{"compound": "step HCOOH* → HCOO* + H* on DMPD-precovered Ru(10-15) (1.2 DMPD/nm²)", "system": "1.69 nm² cell, dmpd: 2,4-dimethylpentadienyl", "method": "rev-vdW-DF2", "remark": "this method missed its lab check on clean surfaces' barriers; any barrier to entering the layer is left out", "apparent activation energy relative to the gas-phase reactant [eV]": -0.88}
{"compound": "dissociation of adsorbed MoOCl4 into adsorbed MoCl4 and O on Si-precovered Mo(321) (5.4 Si atoms per nm²)", "system": "1.11 nm² surface supercell", "method": "optB88-vdW//rev-vdW-DF2", "remark": "the same calculation in rev-vdW-DF2 missed its lab check on clean surfaces' barriers; the barrier may be too high, as the path starts above the reactants' lowest state; further bonds break past the saddle", "apparent activation energy relative to the gas-phase reactant [eV]": -3.82}